Computed values

When ordered PdSe0.75S1.25 [P3m1] is calculated with r2SCAN+D3(BJ), the volume is 18 Å³/atom.
When As_Se in ordered PtS1.6Se0.4 [P-3m1] (1 in 6) is calculated with PET-OMat-S+D3(BJ) (machine-learned potential), the substitution energy is 0.4 eV.